DFT results

Within r²SCAN, static, by perturbation theory, orthorhombic B2 F12 Mg1 Xe2 [Fdd2] is found to have a static Kurtz–Perry effective NLO coefficient d_KP of 0.35 pm/V and a largest static nonlinear optical coefficient d for parallel polarisations of 0.61 pm/V.
Within r²SCAN's bands fitted to HSE06's (with spin-orbit coupling), tetragonal I2 P1 Sb1 Zn4 [I-42m] (temperature: 900, bands: hse06, carriers: electrons, doping: 19) is found to have a band-gap energy of the bands employed, from HSE06 with spin-orbit coupling (SOC) of 1.92 eV.
Within DFT-HSE06, tetragonal As2 Be3 Se2 Si1 [P-4m2] is found to have a HSE06 Fermi surface complexity factor for electrons of 2.1, a m_e* (HSE06, lightest direction) of 0.30 mₑ, a HSE06 conduction-band effective mass in the heavy-mass direction of 23.03 mₑ, a smallest HSE06-calculated vertical energy difference between the electron band and the next band near the CB edge of 0.11 eV, an assured N_v*K* for electrons (HSE06) of 2.1 and an assured electron density-of-states effective mass (HSE06) of 0.59 mₑ.
Within DFT-r2SCAN, hexagonal Mo1 N1 O1 [P-6m2] is found to have a mass density of 5.61 g/cm^3, an energy relative to competing phases of 186 meV per atom, a cohesion energy of 5.51 eV atom⁻¹ and a Fermi-level density of states of 0.37 per eV per atom.
Within DFT-r2SCAN, NaY3Se4 [Cmmm] is found to have a bulk modulus B_0 of 67 GPa.
tetragonal Al4 Mn4 Si3 [I4/mmm] was studied in DFT-r2SCAN, where its mass density equals 5.11 g/cm^3, its energy relative to competing phases equals 71 meV per atom, its cohesion energy equals 4.00 eV atom⁻¹ and its Fermi-level density of states equals 0.18 per eV per atom.
Within DFT-r2SCAN, Cu5Zn4Al [P-3m1] is found to have a net magnetization of 0.00 Bohr magnetons per atom.
Within r²SCAN+rVV10, tetragonal O6 Sb1 Sn2 [P4_2/mnm] is found to have a photon-energy span of the optically clear window above the lowest-lying plasmon mode of 0.32 eV, a width of the hyperbolic energy window of 0.00 eV, a C* value in CIELAB colour space of 22, a lightness L* of 41, a CIELAB a* of 7 and a b* value of 20.